RPBE gives Pd4AlSi (Pmc21, No. 26) (slab: large) (remark: −0.04 eV on another face) a DFT-RPBE adsorption energy E_ads of H of -0.40 eV.
RPBE predicts that the (121) surface of Sc3Cu4Si4 (Immm) has a DFT-RPBE adsorption energy E_ads of H of -0.372 eV.
RPBE predicts that the Ni2Pd (101) surface (Immm, No. 71) has a DFT-RPBE adsorption energy E_ads of H of -0.34 eV.
RPBE predicts that the (01-15) surface of HfTi2N2 (R-3m) (slab: large) has a DFT-RPBE adsorption energy E_ads of H of -1.14 eV, a RPBE adsorption energy of OH of -2.056 eV and a difference in adsorption energy (H minus OH) calculated with the RPBE functional of 0.92 eV.
RPBE gives the Sb2AsS2 (20-1) surface (C2/m, No. 12) a DFT-RPBE adsorption energy E_ads of H of 1.01 eV.
RPBE predicts that the Sc2MgN (0001) surface (P63/mmc, No. 194) has a DFT-RPBE adsorption energy E_ads of H of -1.29 eV.
RPBE gives the chalcopyrite CdGeAs2 (110) surface (remark: relaxed again to a volume 12% larger than its try's) a DFT-RPBE adsorption energy E_ads of H of 0.19 eV.
RPBE predicts that the (210) surface of PdSe (P42/m) has a DFT-RPBE adsorption energy E_ads of H of 0.03 eV.